Calculated properties

With r2SCAN + T-matrix and Boltzmann transport, we obtain for the Ir$_{Si}$ defect in beta-Si$_{3}$N$_{4}$ [P6$_{3}$/m, no. 176] (defect charge +1, conc. 1E20 cm-3, w/o free-carrier scattering, directional avg.) (remark: this method missed its lab check on dopants that give free carriers; the defect's scattering is probably a little low; this method makes the pure crystal's conductivity far too high) a lattice thermal conductivity at 300 K (free paths limited by boundaries to 20 nm) of 16.3 W/(m K), a lattice thermal conductivity at 300 K (free paths limited by boundaries to 100 nm) of 27.2 W/(m K) and a lattice thermal conductivity at 300 K (free paths limited by boundaries to 1000 nm) of 36.3 W/(m K).
With ωB97M-V/C-PCM//B3LYP-D4, we obtain for Si–N scission by 2 HF(aq) in the Si(CH$_{2}$SiH$_{3}$)(OH)$_{2}$-NHSiH$_{3}$ cluster representing SiCN (reactants plus 3 explicit H2O, preformed etchant complex conc. 1 M, associative mechanism) (remark: this method missed its lab check) a Gibbs energy of the reactant complex relative to the separated reactants (25 °C) of 21.6 kJ/mol, a Gibbs energy of the first transition state relative to the separated reactants (Si-F forms, 25 °C) of 44.6 kJ/mol, a Gibbs energy of the intermediate relative to the separated reactants (adduct, 25 °C) of 2.8 kJ/mol, a Gibbs energy of the second transition state relative to the separated reactants (Si-N breaks, 25 °C) of 2.9 kJ/mol and a Gibbs energy of the product complex relative to the separated reactants (25 °C) of -44.5 kJ/mol.
With RPBE, we obtain for AlCo [Pm$\bar{3}$m, no. 221] (under (110)[1$\bar{1}$1] shear, all other stress components relaxed) (remark: the same calculation in r2SCAN missed its lab check) an ideal shear strength (first peak of the true stress) of 12.4 GPa.
With harmonic transition-state theory on rev-vdW-DF2, we obtain for H$_{2}$O$_{2}$* decomposition to 2 OH* on the (111) surface of iridium already carrying 1.9 cyclopentadienyl (Cp) groups per square nanometer (A = 1.61 nm²) (remark: this method missed its lab check on clean surfaces' barriers; the layer has a lower arrangement that the search missed) a log10 of the forward rate constant in s⁻¹ (200 °C) of 12.7, a log10 of the forward rate constant in s⁻¹ (300 °C) of 12.8, a log10 of the forward rate constant in s⁻¹ (400 °C) of 12.8 and a log10 of the backward rate constant in s⁻¹ (300 °C, per site at unit coverages) of -9.3.
Calculations on the Co$_{Ti}$ defect in anatase TiO$_{2}$ (charge 0, spin 1/2, about C2v symmetry, nucleus: Co with 6 O at 1.77 to 1.92 Å, part of the defect and with the most spin) with DFT-HSE06 (remark: transition-metal guests' couplings missed their lab check; a lower, rearranged state exists; the orbital term is left out, and may be large) yield a principal ⁵⁹Co hyperfine value (smallest in size) of 57.4 MHz, a principal ⁵⁹Co hyperfine value (middle in size) of 67.8 MHz, a principal ⁵⁹Co hyperfine value (largest in size) of -482 MHz and a core-polarization part of the isotropic ⁵⁹Co hyperfine coupling of -242 MHz.
With HSE06 on r2SCAN geometries, we obtain for an O atom (bonded to 4 In; 2.53 Å from the defect) at an O vacancy holding two H (charge 0; as two H on metals; the missing O was bonded to 3 In; nearest metals In at 2.0 Å, In at 2.3 Å, In at 2.5 Å, Zn at 2.9 Å and In at 3.4 Å) in amorphous In-Zn oxide (In:Zn = 5:1) (remark: such values missed their lab check; a learned potential made the glass) a quadrupole coupling C_Q of ¹⁷O of -3.00 MHz.
Calculations on an O atom (in ClMoO2; bonded to Mo, and to 2 Mo of the surface) of the adsorbed product of the step MoO2Cl2 → MoO2Cl* + Cl* on O-covered Mo(110) (0.50 ML, threefold sites, 2×1) (surface concentration Γ = 0.89 nm⁻²) with r2SCAN ΔSCF on r2SCAN+rVV10 geometries (remark: its lab check passed, but had no case like this; the product may have lower forms) yield a core-level O 1s binding energy (from the Fermi level, calibrated to one measured line) of 530.44 eV.
Calculations on the reaction N2H4 → NHNH2* + H* (dissociative adsorption) on bare AlN(10$\bar{1}$0) facet (surface supercell of 0.93 nm²) with r2SCAN+rVV10 yield a zero-point correction to the activation barrier (from the adsorbed state) of -0.11 eV, a zero-point correction to the transition-state energy (relative to the separated reactants) of -0.04 eV, a zero-point correction to the adsorption energy before reaction of 0.07 eV and a zero-point correction to the reaction energy (from the separated reactants to the product) of 0.05 eV.
With transition-state theory on ωB97M-V//r2SCAN+rVV10, we obtain for the ligand transfer F* + SiCl3(CH3) → Cl* + SiFCl2(CH3), which hands Cl to a top In atom (originally bonded to 3 O and 3 F) on fluorinated bixbyite In$_{2}$O$_{3}$(111) with 3.4 F/nm² (cell area 1.78 nm²) (remark: r2SCAN+rVV10 missed its lab check on barriers) a log10 of the rate of crossing the barrier in s⁻¹ (from the gas at 1 Torr, per free site, 150 °C) of -3.6, a log10 of the rate of crossing the barrier in s⁻¹ (from the gas at 1 Torr, per free site, 250 °C) of -2.9 and a log10 of the rate of crossing the barrier in s⁻¹ (from the gas at 1 Torr, per free site, 350 °C) of -2.3.
Calculations on the reaction Sc(Me-amd)Cp2* → Sc(cyclo[CCHCHCHCH])(Me-amd)(Cp)* + H* on Sc/Si-terminated ScSi(010) (axes c < a < b) (Me-amd: N,N'-dimethylacetamidinate) with optB88-vdW//rev-vdW-DF2 (remark: the same calculation in rev-vdW-DF2 missed its lab check) yield an energy of the transition state relative to the gas-phase reactant of -1.85 eV.
Calculations on F_O in a-InGaZnO$_{4}$ (mean over 10 sites with 1 In + 1 Ga + 1 Zn around the defect's anion) with DFT-HSE06 (remark: a learned potential made the glass; not checked against measurements; a lower hop is often missed; one hop doesn't show how mobile it is; the sites that gave a value needn't be typical) yield a lowest single-hop barrier (charge +1, F moves to another place) of 1.97 eV.
With DD-r2SCAN, we obtain for an As atom occupying a Si lattice site complexed with a vanadium atom occupying a Si lattice site in 4H-SiC (ground-state configuration in each charge state) (remark: not checked against measurements) a lowest principal value of the elastic dipole (positive if it expands the crystal) (charge +1, Fermi level at the valence band top) of 2.9 eV, a middle principal value of the elastic dipole (positive if it expands the crystal) (charge +1, Fermi level at the valence band top) of 10.1 eV and a highest principal value of the elastic dipole (positive if it expands the crystal) (charge +1, Fermi level at the valence band top) of 11.8 eV.